Simulation summary

We ran DFT-HSE06 on O on Te's site in rhombohedral Sb2Te3 in R-3m (on the 6c site with 3 Sb neighbours at a mean 3.00 Å) and found that its nearest-neighbour O–Sb distance, charge state 0 is 2.01 Å and its Δr(O) from the lattice site, q = 0 is 1.12 Å.
We ran DFT-HSE06 on interstitial O in zinc-blende InSb in F-43m and found that its nearest-neighbour O–Sb distance, charge state 0 is 1.92 Å.